Simulation summary

compound	symmetry	theory	result
V$_{2}$W$_{3}$Cr$_{2}$	R-3m, rhombohedral	r2SCAN	bulk modulus 198 GPa
Pt$_{3}$CuAs$_{8}$	R-3, rhombohedral	r2SCAN	partial DOS of Pt 5d states at E$_{F}$ per eV and Pt atom 0.17; partial DOS of Cu 3d states at E$_{F}$ per eV and Cu atom 0.35; partial DOS of As 4s states at E$_{F}$ per eV and As atom 0.052; partial DOS of As 4p states at E$_{F}$ per eV and As atom 0.29